Computed values

According to optB88-vdW, v_Si^0 (next to 2 Co, 4 Ni and 3 Pt) in Ni3Pt4CoSi4 [Pm] (supercell size: 24 atoms) has a DOS near E_F (about ±0.4 eV) of 0.609 states/eV per atom. According to HSE06+D3(BJ), W_Mo^0 in Mo2TiWS8 [Imm2] (supercell size: 24 atoms) has a DOS near E_F (about ±0.4 eV) of 0.171 states/eV per atom. At the HSE06 level, AuRh2Zr2 [P4/mbm] shows a DOS near E_F (about ±0.4 eV) of 0.507 states/eV per atom. At the optB86b-vdW level, MgIr2In [Fm-3m] shows a DOS near E_F (about ±0.4 eV) of 0.370 states/eV per atom.